cubic LiScIrSb(110) slab (F$\bar{4}$3m, no. 216), 4.5 Å film by r²SCAN => surface energy 1.16 J/m²
monoclinic Ga$_{2}$Si$_{2}$O$_{7}$(010) slab (P2$_{1}$/c, no. 14), 4.7 Å film by SevenNet-l3i5 (machine-learned potential) => surface energy 0.93 J/m²
tetragonal B$_{3}$N$_{2}$As(100) slab (I$\bar{4}$m2, no. 119), 8.5 Å film by LAK (remark: doubtful: it includes the strain energy of another functional's geometry) => surface energy 0.26 J/m²
orthorhombic Ti$_{3}$Ru(010) slab (Immm, no. 71), 13.3 Å film by PET-OMAD-S (machine-learned potential) => surface energy 2.09 J/m²
hexagonal Mg$_{4}$Zn$_{3}$(10$\bar{1}$1) slab (P6$_{3}$/m, no. 176), 7.7 Å film by PBEsol => surface energy 0.85 J/m²
hexagonal WNi$_{3}$(10$\bar{1}$0) slab (P6$_{3}$/mmc, no. 194), 8.7 Å film by PBEsol => surface energy 2.31 J/m²
orthorhombic In$_{2}$AlSb$_{3}$(100) slab (Pmmn, no. 59), 10.0 Å film by r²SCAN (remark: doubtful: it includes the strain energy of another functional's geometry) => surface energy 0.34 J/m²
tetragonal HfZr$_{3}$VN$_{5}$(110) slab (I4mm, no. 107), 9.0 Å film by HSE06 (remark: not the ground state; doubtful: it includes the strain energy of another functional's geometry) => surface energy 1.51 J/m²